r2SCAN meta-GGA predicts that Zr15N16 in #2 has an elastic modulus c45 of -15.9 GPa, an elastic modulus c46 of 6.0 GPa and an elastic modulus c56 of -11.8 GPa.

r2SCAN meta-GGA predicts that Pd5La3Ge in #74 has a real part of the dielectric constant at a wavelength of 633 nm of 1.3 and an imaginary part of the dielectric function at 633 nm of 18.